DFT results

arsenic vacancy (V_As) close to the interface of indium-terminated InAs(001) with Al2O3, 8.2 Å into the InAs from interface 2, the lower cation-terminated (001) face of InAs against Al2O3, at a site bonded to 4 In | HSE06 (remark: one site in one model; a charge may be bound only by the small cell; this method missed its lab check) | isotropic In-115 hyperfine coupling constant of the atom with the largest spin density, charge state -2 2659.6 MHz
near-interface C_O plus H in an a-SiO2/a-InGaZnO4 stack, depth in a-InGaZnO4 = 2.5 Å, relative to interface 2 | HSE06 (remark: one site in one model; the passivant doesn't stay bonded at the defect; this method missed its lab check) | isotropic In-115 hyperfine coupling constant of the atom with the largest spin density, charge state +6 7161.1 MHz
substitutional In on the P site near the interface of In0.5Ga0.5As grown pseudomorphically on InP(001), interface 1, 5.2 Å into InP, 4×In coordination | HSE06 (remark: one site in one model; this method missed its lab check) | isotropic In-115 hyperfine coupling constant of the atom with the largest spin density, charge state 0 -138.3 MHz